Computed values

At the r2SCAN+rVV10 level, Ba3FeN3 (space group P63/m) shows a formation energy per atom of -0.80 eV atom⁻¹.
At the DFT (PBE) level, Zr6VSiC2 (space group Fm-3m) shows a formation energy per atom of -0.36 eV atom⁻¹.
According to r2SCAN+U+rVV10, MnFeO3 (manganese iron oxide) (space group P-1) has a magnetic moment of 0.20 μB/atom.
According to r2SCAN+D4, B4H4S6 (space group P-1) has a volume per atom of 17.4 Å^3/atom.